{"formula": "amorphous InGaZnO4 cooled from the melt at 270 K/ps", "case": "O atom (neighbours In at 2.09 Å (which has 3 O), In at 2.20 Å (5 O), In at 2.30 Å (6 O); 3.23 Å from the defect) at an O vacancy (charge 0; the missing O was bonded to 3 In and 1 Ga; nearest metals In at 1.5 Å, In at 2.1 Å, In at 2.4 Å, Ga at 2.8 Å and In at 3.7 Å)", "xc": "r2SCAN meta-GGA", "remark": "not checked against measurements; a learned potential made the glass; with the core hole its sign may differ", "initial-state O 1s binding-energy shift (relative to its element's mean in the defect-free film) [eV]": -0.49, "initial-state O 1s binding-energy shift (relative to the same atom without the defect) [eV]": -0.45}